First-principles data

Crystal & Symmetry & Functional & Result \\
\hline
LaOs4Sb12 & Im-3, cubic & r²SCAN & real part of the dielectric function at 633 nm 22; imaginary part of the dielectric constant at a wavelength of 633 nm 17 \\
Ac3CrN5 & I4/mcm & HSE & calculated min. direct gap 1.24 eV; calculated band gap including spin-orbit coupling 1.01 eV; calculated minimum direct band gap with spin-orbit coupling 1.07 eV \\
AgCu3O12Ta4 & Im-3, cubic & r²SCAN & energy separation between the two highest valence bands 0.00 eV \\
NaAcBe2H8 & P-3 & r²SCAN & calculated min. direct gap 4.40 eV; calculated band gap including spin-orbit coupling 4.25 eV \\
C20H30F6FeP & C2/m, monoclinic & HSE & calculated energy band gap 3.26 eV \\
CaCu5 & R32 & r²SCAN & g(EF) 0.32 per eV per atom \\
Ga3SrZn & I-4m2, tetragonal & r²SCAN & elastic constant C11 106 GPa; elastic constant C12 27.0 GPa; elastic constant C13 39.2 GPa; elastic constant C33 115 GPa; elastic constant C44 43.7 GPa; elastic constant C66 37.9 GPa \\
As2PSc6Te3 & C2/m, monoclinic & r²SCAN & plasma energy 2.92 eV; Fermi-surface rms average of vF 4.12 ×10⁵ m/s; bulk resistivity × electron mean free path 25.2 ×10⁻¹⁶ Ω m²; minimum plasma frequency 1.94 eV; ωp,max 3.57 eV; resistivity–mean free path product along the best axis 17.4 ×10⁻¹⁶ Ω m² \\